Ni2FeB3 (space group No. 12) was studied in MACE-MPA-0 (machine-learned potential), where its lowest zone-centre optic mode frequency (negative when imaginary) equals 131.2 1/cm.

B12PbGe (space group No. 123) was studied in PET-MAD-S 1.6 (machine-learned potential), where its lowest zone-centre optic mode frequency (negative when imaginary) equals -142.2 1/cm.

TaScBa2O6 (space group No. 123) (under biaxial strain of -3.6% in the (001) plane, other dimensions fixed) was studied in r²SCAN, where its lowest zone-centre optic mode frequency (negative when imaginary) equals 99.84 1/cm, its mean high-frequency relative permittivity equals 4.690 and its directionally averaged long-wavelength refractive index equals 2.166.

Within optB88-vdW, sodium arsenide (space group No. 225) is found to have a lowest zone-centre optic mode frequency (negative when imaginary) of 95.34 1/cm.

TaVN2 (space group P-6) was studied in PET-OMat-S (machine-learned potential), where its lowest zone-centre optic mode frequency (negative when imaginary) equals 147.7 1/cm.

GaBP2 (space group No. 115) (same cell size and shape as InBP2) was studied in PET-OMat-S (machine-learned potential), where its lowest zone-centre optic mode frequency (negative when imaginary) equals 177.9 1/cm.

Within PET-OMAD-S (machine-learned potential), Ge3C (space group No. 115) is found to have a lowest zone-centre optic mode frequency (negative when imaginary) of 61.92 1/cm.

Within LDA, aluminium hydride (space group No. 167) (under biaxial strain of -2.4% in the (0001) plane, other dimensions fixed) is found to have a lowest zone-centre optic mode frequency (negative when imaginary) of 270.8 1/cm.